Calculated properties

[r2SCAN] Os2Al3 (space group I4/mmm): shear elastic modulus = 131 GPa, Young's modulus E = 328 GPa
[r²SCAN+rVV10] Cs3Zn2InBi3 (space group Pmmn): shear elastic modulus = 8 GPa, Young's modulus E = 21 GPa
[r²SCAN+D4] TeSe2 (space group P-3m1): shear elastic modulus = 18 GPa, Young's modulus E = 44 GPa
[r2SCAN] PdAu19Tl9PbAs4P16 (space group Pm): shear elastic modulus = 24 GPa, Young's modulus E = 66 GPa
[r2SCAN] MnGeO4 (space group P42/m): shear elastic modulus = 58 GPa, Young's modulus E = 155 GPa
[r2SCAN] Sr2Ru3O12 (space group I41/a): shear elastic modulus = 16 GPa, Young's modulus E = 42 GPa
[r2SCAN] AgAu2Sc2InO6 (space group C2/m): shear elastic modulus = 39 GPa, Young's modulus E = 108 GPa
[r2SCAN] NbV5Ni4Si2 (space group Imma): shear elastic modulus = 83 GPa, Young's modulus E = 216 GPa
[r2SCAN] CeNiIn2 (space group Cmcm): shear elastic modulus = 27 GPa, Young's modulus E = 71 GPa
[r²SCAN+rVV10] Hf3GeN2 (space group P63/mmc): shear elastic modulus = 115 GPa, Young's modulus E = 292 GPa
[r2SCAN] Zr2IrPtAuHg (space group Amm2): shear elastic modulus = 61 GPa, Young's modulus E = 162 GPa
[r2SCAN] CsKCuPO4 (space group P212121): shear elastic modulus = 12 GPa, Young's modulus E = 29 GPa
[r2SCAN] γ-lithium aluminium oxide: shear elastic modulus = 55 GPa, Young's modulus E = 139 GPa
[r2SCAN] Li7Ta7WO24 (space group R3): shear elastic modulus = 88 GPa, Young's modulus E = 213 GPa
[r²SCAN+rVV10] PbPtI6 (space group P-31c): shear elastic modulus = 4 GPa, Young's modulus E = 11 GPa
[r2SCAN] Co8Al7 (space group I4/mmm): shear elastic modulus = 109 GPa, Young's modulus E = 272 GPa
[r2SCAN] HfSb2O7 (space group C2/c): shear elastic modulus = 94 GPa, Young's modulus E = 238 GPa
[r2SCAN] Sr7Si21N32 (space group Pm): shear elastic modulus = 100 GPa, Young's modulus E = 251 GPa
[r²SCAN+U+rVV10] (VO)2(SO4)2·H2O (space group P-1): shear elastic modulus = 28 GPa, Young's modulus E = 71 GPa
[r2SCAN] V3Re4Al (space group I4/mmm): shear elastic modulus = 134 GPa, Young's modulus E = 348 GPa
[r2SCAN] TbCu4Cd (space group F-43m): shear elastic modulus = 53 GPa, Young's modulus E = 138 GPa
[r2SCAN] MoSi14PN32 (space group P1): shear elastic modulus = 333 GPa, Young's modulus E = 752 GPa
[r2SCAN] ReAu3AlSi (space group P21/m): shear elastic modulus = 40 GPa, Young's modulus E = 111 GPa
[r2SCAN] Os4GeSi3 (space group R3): shear elastic modulus = 84 GPa, Young's modulus E = 223 GPa
[r2SCAN] Ta2Nb3Ni17TlSb2 (space group P4/mmm): shear elastic modulus = 47 GPa, Young's modulus E = 122 GPa
[r2SCAN] BaBiO2Cl (space group Cmcm): shear elastic modulus = 21 GPa, Young's modulus E = 54 GPa
[r2SCAN] Y3IrTe2 (space group C2/m): shear elastic modulus = 31 GPa, Young's modulus E = 80 GPa
[r²SCAN+rVV10] UO2(SO4) (uranyl sulphate) (space group P21/c): shear elastic modulus = 22 GPa, Young's modulus E = 53 GPa
[r2SCAN] CsHf2Ti4GaSi9Te2 (space group P-4m2): shear elastic modulus = 71 GPa, Young's modulus E = 170 GPa
[r2SCAN] CeHf7O16 (space group P-1): shear elastic modulus = 85 GPa, Young's modulus E = 224 GPa
[r²SCAN+rVV10] SbAs2I9 (space group P1): shear elastic modulus = 9 GPa, Young's modulus E = 21 GPa
[r2SCAN] PaPd6Pb (space group P4/mmm): shear elastic modulus = 47 GPa, Young's modulus E = 127 GPa